HSE06+D3(BJ)//r²SCAN+rVV10 gives Al_4 cluster on the bare buckled-dimer Si(100) surface in its p(2×2) cell (not reacted with the substrate) (remark: the same calculation in r2SCAN+rVV10 missed its lab check) an energy of the heaped or upright form less the flat-lying form of 1.79 eV.
rev-vdW-DF2 predicts that a cluster of 5 Co atoms on pristine, unpassivated wurtzite ZnO(101̄0) (not reacted with the substrate) (remark: the same calculation in r2SCAN+rVV10 missed its lab check; rests on an intact structure that is metastable against reacting with the surface) has an energy of the heaped or upright form less the flat-lying form of -0.38 eV.
GGA-PBEsol gives a 4-atom Sn cluster on monolayer 1T-HfS2 (unreacted with the surface) (remark: the same calculation in r2SCAN+rVV10 missed its lab check) an energy of the heaped or upright form less the flat-lying form of 0.91 eV.
GGA-PBEsol gives Ti_5 cluster on monolayer MoTe₂ (not reacted with the substrate) (remark: the same calculation in r2SCAN+rVV10 missed its lab check; the program warned about an electronic state; the flat form isn't level) an energy of the heaped or upright form less the flat-lying form of -1.21 eV.
rev-vdW-DF2 gives an adsorbed W cluster of 3 atoms on alpha-cristobalite SiO₂ (101) having 4.9 Si-H sites per nm² (not reacted with the substrate) (remark: the same calculation in r2SCAN+rVV10 missed its lab check; rests on an intact structure that is metastable against reacting with the surface) an energy of the heaped or upright form less the flat-lying form of 0.00 eV.
GGA-PBEsol predicts that Nb_4 on θ-TaN(0001) terminated by 1 ML NH at the next N sites (not reacted with the substrate) (remark: the same calculation in r2SCAN+rVV10 missed its lab check; a larger cell may hold a lower, longer shape; rests on an intact structure that is metastable against reacting with the surface; an idealized termination) has an energy of the heaped or upright form less the flat-lying form of -3.48 eV.
r²SCAN+rVV10 gives a cluster of 5 Nb atoms on the clean β-Mo₂N(001) surface (not reacted with the substrate) (remark: this method missed its lab check; the slab's magnetism may be an artefact) an energy of the heaped or upright form less the flat-lying form of -0.18 eV.
r²SCAN+rVV10 gives a 4-atom Re cluster on hydroxylated α-Al2O3(0001), with 15.3 bridging OH per nm² (unreacted with the surface) (remark: this method missed its lab check; the flat form isn't level) an energy of the heaped or upright form less the flat-lying form of -0.08 eV.
GGA-PBEsol predicts that a 6-atom indium nucleus on the clean TaC(100) surface (not reacted with the substrate) (remark: the same calculation in r2SCAN+rVV10 missed its lab check; a larger cell may hold a lower, longer shape) has an energy of the heaped or upright form less the flat-lying form of 0.31 eV.
r²SCAN+rVV10 predicts that Ag_3 on bare CoSi₂(111) terminated by a Si-Co-Si trilayer (not reacted with the substrate) (remark: this method missed its lab check) has an energy of the heaped or upright form less the flat-lying form of 1.29 eV.
GGA-PBEsol predicts that a cluster of 6 Bi atoms on the clean β-Si₃N₄(0001) surface (not reacted with the substrate) (remark: the same calculation in r2SCAN+rVV10 missed its lab check; a larger cell may hold a lower, longer shape; the surface is metastable, as it has a lower form) has an energy of the heaped or upright form less the flat-lying form of 1.58 eV.
HSE06+D3(BJ)//r²SCAN+rVV10 predicts that a 6-atom Sn cluster on monolayer 1T-SnS2 (unreacted with the surface) (remark: the same calculation in r2SCAN+rVV10 missed its lab check) has an energy of the heaped or upright form less the flat-lying form of 0.54 eV.